Calculated properties

formula, system, functional, remark, result
O vacancy near the interface of HfO2/SiO2 on Si(001) (model 2), "2.4 Å into the a-SiO2 layer from interface 3, its second interface with HfO2, bonded to 2 Si", HSE06, one site in one model; one charge is only metastable; this method missed its lab check, transition level above valence band of Si (+2/0) -0.53 eV; transition level below conduction band of Si (+2/0) 1.65 eV; transition level above valence band of amorphous HfO2 (+2/0) 2.22 eV; transition level below conduction band of amorphous HfO2 (+2/0) 3.34 eV; transition level above valence band of amorphous SiO2 (+2/0) 3.11 eV; transition level below conduction band of amorphous SiO2 (+2/0) 4.36 eV
a Si vacancy near the interface of SiO2 on Si(111), "1.9 Å into the Si from interface 1, at a site bonded to 4 Si", r²SCAN, one site in one model; one charge is only metastable; a nearby site is lower; a lower state of another sort isn't counted; the carrier is trapped on other atoms nearby; the same calculation in HSE06 missed its lab check, transition level above valence band of Si (0/-2) 0.79 eV; transition level above valence band of Si (-1/-2) 0.77 eV